First-principles data

HSE06+BSE predicts that SnTiBr$_{6}$ (No. 225) has a median optical transition energy E$_{med}$ of 2.911 eV.
AM05 predicts that BiSF (No. 129) has a C$_{33}$ of 164.9 GPa, a C$_{44}$ of 23.14 GPa and a VRH Poisson's ratio of 0.338.